Calculated properties

C₂La₆SiZn (No. 123); DFT-PBEsol; atomic volume: 26.3 Å³/atom
Al₂Mn₂PbSi (No. 99), magnetic moments reversed on every other (001) plane; DFT (LDA); net magnetic moment μ: 0.00 μB per atom
AlInO₃ (No. 140); DFT-r2SCAN; CBM effective mass: 0.25 m0
B₃N₄Sc (No. 44), lattice parameters set to AlB₃N₄ values; DFT (LDA); near-Fermi-level density of states (DOS, window half-width ≈ 0.2 eV): 0.128 states/eV per atom